Computed values

formula & symmetry & case & theory & remark & top zone-centre optical mode [1/cm] \\
\hline
ZrTa₂N₃ & No. 139 & - & MACE-MPA-0 (machine-learned potential) & without LO-TO splitting & 535 \\
HfSeTe & - & two-dimensional structure, ε_biax = +1.2% in plane & PBE & without LO-TO splitting & 197 \\